(101)-oriented alpha-cristobalite SiO2 with 4.9 Q3 Si-OH surface sites per nm², band of the Si-O stretch of OH bonded to Si (mixed with the bend of OH bonded to Si; motion of the slab's own bonds; 8 modes per cell) at the reacting site after the step O-SiMe3* + AlCl3 → O-AlCl2* + SiMe3Cl (earlier: SiMe3(NMe2) binds at O-H and loses NMe2 as HNMe2), cell covering 1.6 square nanometres / r2SCAN+rVV10 (remark: the product may have lower forms) / average length of the stretching bonds 1.626 Å / interatomic force constant along the bond axis, from the Cartesian Hessian 27.0 eV/Å² / fraction of the band's vibrational character from the assigned motion 54 %